LaTe3 in Cmcm was studied in MACE-MPA-0 (machine-learned potential) (remark: doubtful: it includes the strain energy of another functional's geometry), where its ΔHf equals -1.11 eV/atom.
Within DFT (LDA), Ga substituting for Ge (4-fold site) in γ-Ge3N4 in Fd-3m (1 in 12) is found to have a substitution energy E_sub of 0.78 eV.